Relaxed structures from a DFT study of adsorbed atomic F on the (110) surface of NiAl (Pm-3m); unreconstructed, with the step along [1-11], on the vicinal (5 4 -1) surface with terraces 10.5 Å wide, one F per 9.9 Å of step

They can include metastable forms, forms that only their symmetry keeps from distorting, and reference structures, such as a clean host or a free molecule. Many lattices were held, and may come from another functional.

A slab (46 Al, 1 F and 46 Ni atoms), relaxed in PBEsol with the first 44 atoms held:
93
Lattice="9.9174 0 0 0 10.712 0 0 0 23.7" pbc="T T F"
Al 0.826 6.886 5.491
Ni 3.306 6.886 5.491
Al 5.785 6.886 5.491
Ni 8.264 6.886 5.491
Ni 1.653 9.182 5.932
Al 4.132 9.182 5.932
Ni 6.612 9.182 5.932
Al 9.091 9.182 5.932
Ni 0 0.765 6.374
Al 2.479 0.765 6.374
Ni 4.959 0.765 6.374
Al 7.438 0.765 6.374
Al 0.826 3.061 6.816
Ni 3.306 3.061 6.816
Al 5.785 3.061 6.816
Ni 8.264 3.061 6.816
Ni 1.653 5.356 7.258
Al 4.132 5.356 7.258
Ni 6.612 5.356 7.258
Al 9.091 5.356 7.258
Ni 0 7.651 7.699
Al 2.479 7.651 7.699
Ni 4.959 7.651 7.699
Al 7.438 7.651 7.699
Al 0.826 9.947 8.141
Ni 3.306 9.947 8.141
Al 5.785 9.947 8.141
Ni 8.264 9.947 8.141
Ni 1.653 1.53 8.583
Al 4.132 1.53 8.583
Ni 6.612 1.53 8.583
Al 9.091 1.53 8.583
Ni 0 3.826 9.025
Al 2.479 3.826 9.025
Ni 4.959 3.826 9.025
Al 7.438 3.826 9.025
Al 0.826 6.121 9.466
Ni 3.306 6.121 9.466
Al 5.785 6.121 9.466
Ni 8.264 6.121 9.466
Ni 1.653 8.417 9.908
Al 4.132 8.417 9.908
Ni 6.612 8.417 9.908
Al 9.091 8.417 9.908
Ni 4.965 0 10.336
Ni 0.008 10.708 10.338
Al 2.483 10.704 10.335
Al 7.442 10.705 10.33
Al 0.825 2.293 10.761
Ni 3.311 2.287 10.763
Al 5.778 2.301 10.795
Ni 8.261 2.292 10.77
Ni 1.614 4.599 11.243
Ni 6.569 4.589 11.236
Al 4.107 4.593 11.256
Al 9.059 4.599 11.257
Al 2.458 6.875 11.689
Ni 4.927 6.86 11.686
Al 7.416 6.874 11.679
Ni 9.888 6.859 11.701
Al 0.806 9.171 12.098
Ni 3.282 9.169 12.107
Al 5.762 9.165 12.092
Ni 8.244 9.162 12.098
Ni 1.648 0.746 12.517
Ni 6.61 0.729 12.501
Al 4.134 0.76 12.525
Al 9.086 0.755 12.527
Al 2.474 3.037 12.916
Ni 0.006 3.055 12.927
Al 7.432 3.04 12.952
Ni 4.941 3.102 13.046
Ni 3.252 5.357 13.47
Al 5.771 5.392 13.543
Ni 8.215 5.391 13.466
Al 0.8 5.404 13.587
Ni 1.614 7.715 13.783
Ni 6.569 7.699 13.774
Al 4.097 7.635 13.972
Al 9.053 7.651 13.974
Ni 4.926 9.942 14.192
Ni 9.885 9.951 14.201
Al 2.458 9.924 14.41
Al 7.41 9.904 14.404
Ni 3.297 1.51 14.613
Ni 8.253 1.467 14.623
Al 0.806 1.433 14.84
Al 5.776 1.436 14.781
Ni 1.641 3.641 14.965
Ni 6.691 3.662 15.033
Al 9.073 3.727 15.131
Al 4.015 3.78 15.247
F 5.086 4.205 16.531
